We ran HSE06 + Boltzmann transport with a constant mean free path on In4Sr [C2/m, monoclinic] (r²SCAN geometry, b < c < a setting) (remark: the same calculation in r2SCAN missed its lab check; the mean Hall coefficient's sign depends on the scattering that is assumed; so anisotropic that a polycrystal's value can lie far from the mean) and found that its 295 K ordinary Hall coeff. (low field, avg. over directions, − for electrons, + for holes) is -1.56 ×10⁻¹⁰ m³/C.
We ran r2SCAN + Boltzmann transport with a constant mean free path on In4Pd2Y5 [Pbam, orthorhombic] (r2SCAN cell and atomic positions, with b > a > c) (remark: this method missed its lab check; a component's sign depends on the scattering that is assumed; so anisotropic that a polycrystal's value can lie far from the mean) and found that its ordinary Hall effect (OHE) coefficient in a weak a-axis magnetic field at 295 K (negative for electrons) is -3.70 ×10⁻¹⁰ m³/C, its ordinary Hall coefficient for B ∥ b and ωcτ ≪ 1 at 295 K (RH < 0 for electrons) is 0.538 ×10⁻¹⁰ m³/C, its low-field ordinary RH (295 K, H ∥ c) is -4.70 ×10⁻¹⁰ m³/C and its 295 K ordinary Hall coeff. (low field, avg. over directions, − for electrons, + for holes) is -2.62 ×10⁻¹⁰ m³/C.
When RhSc3C4 [Immm, orthorhombic] (r²SCAN geometry, a < b < c setting) is calculated with r2SCAN + SOC + Boltzmann transport with a constant mean free path (remark: the same calculation in r2SCAN missed its lab check; the lattice has imaginary phonons at 295 K in one or more functionals; a component's sign depends on the scattering that is assumed; so anisotropic that a polycrystal's value can lie far from the mean), the ordinary Hall effect (OHE) coefficient in a weak a-axis magnetic field at 295 K (negative for electrons) is -3.41 ×10⁻¹⁰ m³/C, the ordinary Hall coefficient for B ∥ b and ωcτ ≪ 1 at 295 K (RH < 0 for electrons) is 6.69 ×10⁻¹⁰ m³/C, the low-field ordinary RH (295 K, H ∥ c) is 3.06 ×10⁻¹⁰ m³/C and the 295 K ordinary Hall coeff. (low field, avg. over directions, − for electrons, + for holes) is 2.11 ×10⁻¹⁰ m³/C.
We ran r2SCAN + Boltzmann transport with a constant relaxation time on AgCa2Si3 [Fmmm, orthorhombic] (r²SCAN geometry, a < b < c setting) (remark: this method missed its lab check on Hall coefficients for a constant mean free path; the mean Hall coefficient's sign depends on the scattering that is assumed; so anisotropic that a polycrystal's value can lie far from the mean) and found that its ordinary Hall effect (OHE) coefficient in a weak a-axis magnetic field at 295 K (negative for electrons) is 1.35 ×10⁻¹⁰ m³/C, its ordinary Hall coefficient for B ∥ b and ωcτ ≪ 1 at 295 K (RH < 0 for electrons) is -14.3 ×10⁻¹⁰ m³/C, its low-field ordinary RH (295 K, H ∥ c) is 17.2 ×10⁻¹⁰ m³/C and its 295 K ordinary Hall coeff. (low field, avg. over directions, − for electrons, + for holes) is 1.43 ×10⁻¹⁰ m³/C.
When VNbP [Pnma, orthorhombic] (geometry optimized at the r²SCAN level, axis convention b < a < c) is calculated with PBEsol + Boltzmann transport with a constant relaxation time (remark: the same calculation in r2SCAN missed its lab check on Hall coefficients for a constant mean free path), the ordinary Hall effect (OHE) coefficient in a weak a-axis magnetic field at 295 K (negative for electrons) is -2.98 ×10⁻¹⁰ m³/C, the ordinary Hall coefficient for B ∥ b and ωcτ ≪ 1 at 295 K (RH < 0 for electrons) is -2.27 ×10⁻¹⁰ m³/C, the low-field ordinary RH (295 K, H ∥ c) is -1.99 ×10⁻¹⁰ m³/C and the 295 K ordinary Hall coeff. (low field, avg. over directions, − for electrons, + for holes) is -2.41 ×10⁻¹⁰ m³/C.
We ran PBEsol + Boltzmann transport with a constant mean free path on Fe2P-type Pt2Ge [P-62m, hexagonal] (r2SCAN-relaxed structure) (remark: the same calculation in r2SCAN missed its lab check; the mean Hall coefficient's sign depends on the scattering that is assumed) and found that its ordinary Hall effect (OHE) coefficient in a weak a-axis magnetic field at 295 K (negative for electrons) is 5.75 ×10⁻¹⁰ m³/C, its low-field ordinary RH (295 K, H ∥ c) is -2.56 ×10⁻¹⁰ m³/C and its 295 K ordinary Hall coeff. (low field, avg. over directions, − for electrons, + for holes) is 2.98 ×10⁻¹⁰ m³/C.
When CaLiGe2 [Pnma, orthorhombic] (geometry optimized at the r²SCAN level, axis convention b < a < c) is calculated with LAK + Boltzmann transport with a constant mean free path (remark: the same calculation in r2SCAN missed its lab check; so anisotropic that a polycrystal's value can lie far from the mean), the ordinary Hall effect (OHE) coefficient in a weak a-axis magnetic field at 295 K (negative for electrons) is 4.52 ×10⁻¹⁰ m³/C, the ordinary Hall coefficient for B ∥ b and ωcτ ≪ 1 at 295 K (RH < 0 for electrons) is 11.3 ×10⁻¹⁰ m³/C, the low-field ordinary RH (295 K, H ∥ c) is 6.96 ×10⁻¹⁰ m³/C and the 295 K ordinary Hall coeff. (low field, avg. over directions, − for electrons, + for holes) is 7.59 ×10⁻¹⁰ m³/C.
We ran PBEsol + Boltzmann transport with a constant mean free path on Ru2SrGe2 [I4/mmm, tetragonal] (r2SCAN-relaxed structure) (remark: the same calculation in r2SCAN missed its lab check; the mean Hall coefficient's sign depends on the scattering that is assumed) and found that its ordinary Hall effect (OHE) coefficient in a weak a-axis magnetic field at 295 K (negative for electrons) is -9.32 ×10⁻¹⁰ m³/C, its low-field ordinary RH (295 K, H ∥ c) is 8.06 ×10⁻¹⁰ m³/C and its 295 K ordinary Hall coeff. (low field, avg. over directions, − for electrons, + for holes) is -3.53 ×10⁻¹⁰ m³/C.